Compound  Case  Functional  Remark  Result
SiO(a) → O(a) + Si(a) dissociation step on the Al/Sc-terminated Al3Sc(111) facet  -  optB88-vdW//rev-vdW-DF2  not checked against measurements  energy change of the surface reaction, each species adsorbed on its own -1.32 eV
the reaction Hacac* → acac* + H* on Al-terminated θ-CuAl2(001)  Hacac: acetylacetone (enol), acac: acetylacetonate  rev-vdW-DF2  not checked against measurements; the surface itself rearranges  energy change of the surface reaction, each species adsorbed on its own -0.84 eV
Co(acac)2* + O* → Co(CH3C(O)CHC(CH2)O)(acac)* + OH* on Co(0001)  acac: acetylacetonate  RPBE//rev-vdW-DF2  this method puts whole depositions too far uphill  energy change of the surface reaction, each species adsorbed on its own 0.14 eV
NH2/NH-terminated amorphous Si3N4 (4.3 NH2/nm², 4.3 NH/nm²)  reaction NH2* + OctPO3H2 → C8H18O3P* + NH3 (OctPO3H2 = octylphosphonic acid), simulation cell cross-section 2.33 nm²  ωB97M-V//r2SCAN+rVV10  not checked against measurements; its edge-sharing tetrahedra may be unusually reactive; one patch of a glass that a learned potential made; other bonds change too; the slab has a lower form  reaction energy to the adsorbed products, relative to the separated reactants -2.18 eV; reaction energy including product desorption, relative to the separated reactants -1.42 eV; desorption energy E_des of the gas-phase product 0.75 eV
the reaction Rh(EtCp)(CO)2* → Rh(CO)2* + (EtCp)* on Rh(111)  -  r2SCAN+rVV10//rev-vdW-DF2  this method puts whole depositions too far uphill; the slab's lower magnetic state isn't used  energy change of the surface reaction, each species adsorbed on its own -0.96 eV
Mo(OH)Cl4* + H* → MoCl4* + H2O* on Si-terminated Mo3Si(110)  -  rev-vdW-DF2  this method puts whole depositions too far uphill  energy change of the surface reaction, each species adsorbed on its own 0.13 eV
CH3CH2OH(ads) → CH2CH2OH(ads) + H(ads) on the Ru(0001) surface  -  rev-vdW-DF2  not checked against measurements  energy change of the surface reaction, each species adsorbed on its own -0.26 eV
elementary step NH3* → NH2* + H* at the Co/Si-terminated (100) surface of CoSi  -  optB88-vdW//rev-vdW-DF2  not checked against measurements  energy change of the surface reaction, each species adsorbed on its own 0.06 eV
a-SiO2 (4.1 OH/nm²)  reaction O-H* + HfI4 → O-HfI3* + HI at a full inhibitor layer of (dimethylamino)trimethylsilane (bound by SiMe3(NMe2) + H* → SiC3H9* + C2H7N; 2.8 per nm²), simulation cell cross-section 1.45 nm²  HSE06-D3(BJ)//r2SCAN+rVV10  not checked against measurements; one patch of a glass that a learned potential made; the slab has a lower form  reaction energy to the adsorbed products, relative to the separated reactants 0.89 eV; reaction energy including product desorption, relative to the separated reactants 0.90 eV
scission of chemisorbed RuH2(PF3)4 into adsorbed RuH2(PF3)3 and adsorbed PF3 on CsCl-type RuSi(110) with Ru/Si termination  -  RPBE//rev-vdW-DF2  this method puts whole depositions too far uphill  energy change of the surface reaction, each species adsorbed on its own -2.24 eV
reaction MoCp2Cl2* + Zn* → MoCp2Cl* + ZnCl* on Mo(110)  -  r2SCAN+rVV10//rev-vdW-DF2  this method puts whole depositions too far uphill  energy change of the surface reaction, each species adsorbed on its own -2.82 eV
hydroxylated monoclinic ZrO2(-111), with 4.5 bridging OH per nm²  reaction [C6H5N]H* + Hf(NMe2)4 → [C6H5N]Hf(NMe2)3* + HNMe2 (Hf(NMe2)4 = tetrakis(dimethylamido)hafnium) at a full inhibitor layer of aniline (bound by aniline + OH* → C6H6N* + H2O; 2.3 per nm²), less one molecule per cell,, 1.33 nm² cell  HSE06-D3(BJ)//r2SCAN+rVV10  not checked against measurements  reaction energy to the adsorbed products, relative to the separated reactants -2.50 eV; reaction energy including product desorption, relative to the separated reactants -2.98 eV
Al–acac bond breaking (Al(acac)I* → AlI* + acac*) on the Al/Co-terminated CoAl(110) slab  acac: acetylacetonate  RPBE//rev-vdW-DF2  this method puts whole depositions too far uphill; a pose with a barely broken bond is lower  energy change of the surface reaction, each species adsorbed on its own 1.27 eV
dissociation step c-CH(SiI)CHCHCHCH(ad) → c-C5H5(ad) + SiI(ad) on the Si-terminated (011) facet of IrSi (axis convention b < a < c)  -  optB88-vdW//rev-vdW-DF2  not checked against measurements; an adsorbate has partly split  energy change of the surface reaction, each species adsorbed on its own 0.28 eV
hydrogen-passivated (2×1) reconstruction of the silicon (001) surface, outside the reaction site  reaction SiH3* + H* → SiH2* + H2(g) (elimination from an adsorbed fragment; the group's H leaves with the other site's H) at the two atoms of one dimer (Si-SiH3 and Si-H), periodic surface cell, 2.36 nm²  RPBE//r2SCAN+rVV10  not checked against measurements; the path's product lies well above the lowest  E_rxn to fully separated products 2.50 eV; reaction energy ΔE before by-product desorption, products adsorbed 2.52 eV; desorption energy E_des (gaseous product) -0.02 eV
SiHI(ads) → SiI(ads) + H(ads) on the Cu(111) surface  -  r2SCAN+rVV10//rev-vdW-DF2  not checked against measurements  energy change of the surface reaction, each species adsorbed on its own 0.02 eV